We ran a mean-field microkinetic model on rev-vdW-DF2 (worse than guessing on published processes) on thermal ALD Ir on Ir(111), pulse sequence IrH(CO)₄ → 1,3-cyclohexadiene (doses: 10 Pa for 2 s then 100 Pa for 10 s, with 5 s purges, chd: 1,3-cyclohexadiene) (remark: this model missed its lab check; the model has no sink for the precursor's carbon, so any that stays limits growth; unlimited, CVD-like growth from an endless supply of gas, with solid C favoured) and found that its net growth per cycle of iridium at a deposition temperature of 200 °C is 560 atoms/nm², its net growth per cycle of iridium at a deposition temperature of 300 °C is 28000 atoms/nm² and its net growth per cycle of iridium at a deposition temperature of 400 °C is 43000 atoms/nm². We ran a mean-field microkinetic model on RPBE//rev-vdW-DF2 (worse than guessing on published processes) on the IrF₆/SiH₄/H₂ thermal ALD process for IrSi on Si-terminated IrSi(011) (b < a < c) (doses: 10 Pa for 2 s then 100 Pa for 10 s then 100 Pa for 10 s, with 5 s purges) (remark: this model missed its lab check; saturation is unsure, as dense layers rebuild the surface; self-limited growth; the amount may depend on the film's assumed reach) and found that its net growth per cycle of iridium at a deposition temperature of 200 °C is 3.2 atoms/nm² and its net growth per cycle of silicon at a deposition temperature of 200 °C is 4.2 atoms/nm².